First-principles data

- reaction Rh(acac)* + H* → Rh* + Hacac* on Rh(111), Hacac: acetylacetone (enol), acac: acetylacetonate: rev-vdW-DF2 (remark: this method missed its lab check; the saddle is only one stage's, and another may be higher; DFT didn't follow the whole path) activation energy relative to the separately adsorbed reactants 1.12 eV
- Langmuir–Hinshelwood step MoOCl4* + H* → MoOCl3* + HCl* on the Si-terminated (10-11) plane of hexagonal-phase MoSi2: rev-vdW-DF2 (remark: this method missed its lab check; only an estimate, as no saddle converged) activation energy relative to the separately adsorbed reactants 1.85 eV